Computed values

Q: What does HSE06 (relaxed in HSE06) give for interstitial O2 in an amorphous In–Ga–Zn oxide with atomic ratio In:Ga:Zn = 3:1:1 (next to a void, where at charge 0 it settles as triplet-state O2, both O atoms lacking metal bonds, Fermi level at the bottom of the conduction band, O2 gas as the reference state) (remark: a learned potential made the glass; not checked against measurements, and a related check on crystals missed; without dispersion; one site in one model; includes a lasting rearrangement of the glass)?
A: The defect formation energy, q = -2 is 0.09 eV.

Q: What does r²SCAN molecular dynamics give for one impact of a neutral 15 eV Ar atom on tungsten (110) after deposition of 14.2 F per nm² onto the bare surface (impact along the surface normal, b = 1.68 Å relative to F 1.6 Å above the top and b = 1.37 Å relative to F 1.3 Å above the top, slab at 0 K, depths from the host's highest atom, sign negative above it) (remark: one trajectory, not a mean)?
A: The rise in potential energy 296.2 fs into the simulation is 3.83 eV.

Q: What does rev-vdW-DF2 on r²SCAN+rVV10 geometries give for the reaction Ca-O + NH3 → Ca-NH2 + H-O of one molecule with one Ca-O bond in amorphous CaMgSi2O6 (at one 2.38 Å bond picked for a low transition state, with the attacked Ca bonded to 5 O, and the leaving O to 1 Si and 3 Ca at angles of 112°, 118° and 136° to the bond) (remark: barely checked against measurements; a learned potential made the glass; other bonds change too; probably about 0.2 eV too low, to judge by coupled cluster on molecules; the search is unsure in glasses with a metal)?
A: The transition-state energy relative to the gas-phase molecule and pristine glass is 1.05 eV and the E_TS − E(lowest state of the molecule beside the bond) is 0.87 eV.

Task: estimate the PBEsol ΔSCF on r²SCAN+rVV10 geometries result for an N atom (bonded to H and 2 C, and to Hf of the surface) of intact adsorbed HNMe2 on monoclinic HfO2 (-111) surface after fluorination (18.3 × 10¹⁴ F atoms/cm²) (adsorbed at an areal density of 0.76/nm²) (remark: not checked against measurements; the surface is metastable, as it has a lower form; a bond of the surface opens).
Answer: core-level N 1s binding-energy shift relative to N bonded to H and 2 C in gaseous HNMe2 1.22 eV

Q: What does HSE06 (partly with r²SCAN force constants) + T-matrix and Boltzmann transport give for a C_Be center in wurtzite BeO (P63mc) (defect charge -2, off-center C resembling an interstitial next to a vacancy, scattering by free carriers excluded, 1e20 defects per cm³, at 300 K within the RTA) (remark: the same calculation in r2SCAN missed its lab check on dopants that give free carriers; the defect's scattering is probably a little low)?
A: The ν at 50% cumulative κ_L is 7.7 THz and the phonon mean free path (MFP) at which cumulative κ reaches 50% of the total is 31 nm.

Q: What does HSE06 on r²SCAN geometries give for an O atom (bonded to 3 In; 3.79 Å from the defect) at interstitial H (charge +1; as a hydroxyl; nearest metals In at 2.5 Å, In at 2.6 Å, In at 2.6 Å, In at 2.7 Å and In at 3.2 Å) in amorphous indium gallium zinc oxide with an atomic ratio of In:Ga:Zn = 10:1:1 (remark: such values missed their lab check; a learned potential made the glass)?
A: The ¹⁷O NMR quadrupolar coupling parameter C_Q is 5.61 MHz.

Q: What does RPBE//rev-vdW-DF2 give for CHOH adsorbed on Ru(10-15) precovered with 1.2 dmpd per nm² (1.69 nm² cell, dmpd: 2,4-dimethylpentadienyl) (remark: the same calculation in rev-vdW-DF2 missed its lab check on clean surfaces)?
A: The formation energy E_f with respect to gaseous CH4, H2O and H2 is 1.50 eV.

Q: What does HSE06 on r²SCAN+rVV10 geometries give for polar o-ZrO2 with 12.5% of the cations replaced by Sc and 3.12% of the O sites left vacant as compensation ((111) film, 0% biaxial strain, Zr28Sc4O62 SQS cell, homogeneous polarization switching via Pbcm with O crossing the cation planes) (remark: the polar phase is strongly distorted)?
A: The theoretical VBM–CBM gap (at the transition state) is 4.64 eV.

Task: estimate the LAK ΔSCF on r²SCAN geometries result for a Ga atom (with a share of the trapped electrons; neighbours O at 1.85, 1.93 and 1.99 Å; nearest metal Ga at 2.47 Å; 1.46 Å from the defect) at an O vacancy with one H 2.4 Å away (charge -1; as H on metal; the missing O was bonded to 4 Ga; the metals nearest to the vacant site are Ga at 1.2 Å, Ga at 1.5 Å, Ga at 3.2 Å, Ga at 3.4 Å and Ga at 3.4 Å) in non-crystalline Ga2O3 (remark: not checked against measurements; a learned potential made the glass; metals trap two of the electrons; without the cell's charged background, about 0.2 eV higher per unit of positive charge).
Answer: core-electron binding energy shift ΔCEBE of Ga 2p from the Ga mean in the defect-free film -0.14 eV

Task: estimate the r²SCAN+rVV10 result for a surface O atom (bonded to H and 2 La, and to C of the adsorbate; 0.3 Å above the adsorbate-free surface's top heavy atom) beside intact adsorbed acetic acid on hydroxylated hexagonal La2O3(0001), with 10.0 OH per nm² (coverage 0.83 per nm²) (remark: one of several forms of this termination; the surface is metastable, as it has a lower form; at best metastable, as a reacted form is lower; a bond of the surface opens).
Answer: r(O-H) 0.96 angstrom, minimum O–La bond length 2.73 angstrom, longest O-La bond distance 2.79 angstrom and O(surface)-C(adsorbate) bond distance 1.54 angstrom

Task: estimate the LC-ωPBE-D3(BJ)/SMD//B3LYP-D4 result for H2O2-mediated cleavage of the Ge–N bond in aqueous solution (O–O bond preserved, oxidised germanium nitride surface modelled as a GeF3-NHGe(OH)3 cluster) (with 3 extra explicit water molecules and 1 M etchant, via an associative route) (remark: this method missed its lab check; no saddle was found, so a constrained structure stands in for it).
Answer: free-energy change at 25 °C on going from the separated reactants to the sixth transition state (cleavage of the Ge-N bond) 9.3 kJ mol⁻¹

Task: estimate the DD-PBE0 result for interstitial F in amorphous In-Ga-O with an In/Ga atomic ratio of 1/5 (averaged over sites) (remark: a learned potential made the glass; not checked against measurements; a lower hop is often missed; one hop doesn't show how mobile it is).
Answer: lowest energy barrier for one F jump between sites at charge state -1 0.91 eV